DFT results

With r2SCAN, we obtain for Bi at the Σ13 (320)[001] symmetric tilt grain boundary in fcc Cu (Cu substitutional site, 2.7 Å off the boundary plane, 1 solute/0.69 nm²) (remark: this method missed its lab check) an energy change on moving the solute from a substitutional site in bulk Cu to the segregation site of -1.17 eV.